With PBEsol, we obtain for the Ba<sub>3</sub>Sc<sub>2</sub>O<sub>6</sub> (101) surface (space group No. 139) (8.1 Å thin film) an electron affinity of 1.43 eV.
Calculations on P<sub>Sb</sub><sup>0</sup> in ordered InP<sub>0.5</sub>Sb<sub>0.5</sub> (space group No. 156) (supercell of 36 atoms) with LDA yield a density of states within about 0.4 eV of the Fermi level of 0.058 states/eV per atom.
Calculations on the ordered Ga<sub>0.2</sub>Al<sub>0.8</sub>Sb (010) surface (space group No. 44) (10.9 Å thin film) with PBEsol yield a surface energy of 0.64 J/m².
With PBE, we obtain for LuRu2Si2 (space group I4/mmm) a density of states within about 0.2 eV of the Fermi level of 0.506 states/eV per atom.
Calculations on an atomically thin sheet of SnHfO<sub>3</sub> (space group No. 148) (2-layer slab) with HSE06@PBE yield a calculated band gap of 3.45 eV.
With MS2, we obtain for a neutral W-on-Te antisite in WMoSe3Te (space group P3m1) (24-atom cell, from the pure elements) (remark: doubtful: it includes the strain energy of another functional's geometry) a defect formation energy of 5.04 eV.
With LDA, we obtain for the chalcopyrite MgSnAs<sub>2</sub> (110) surface (8.7 Å thin film) a calculated band gap of 0.82 eV.
Calculations on the Si<sub>5</sub>C<sub>3</sub> (010) surface (space group No. 8) (8.0 Å thin film) with PBEsol (remark: doubtful: the cells may differ in a second way, such as a distortion that only some of them made, so their differences needn't come from the stated change) yield a distance between the film's outermost nuclei of 8.104 Å and a shortest distance between two atoms of 1.317 Å.